Task: estimate the HSE06 result for an N vacancy in a stack of monoclinic HfO2(010) between TiN(001) electrodes (4.2 Å inside the electrode from interface 1, at a site bonded to 6 Ti, 9.4×10¹³ per cm²) (remark: one site in one model; not checked against measurements).
Answer: defect formation energy at the electrode Fermi level, referenced to N2 molecules 2.42 eV